Simulation summary

Formula; Symmetry; Functional; Enthalpy of formation [eV per atom]
Ir2MnO5; Cc; r²SCAN+U; -1.17
Ag2HfIrO5; P21/c; r2SCAN; -1.55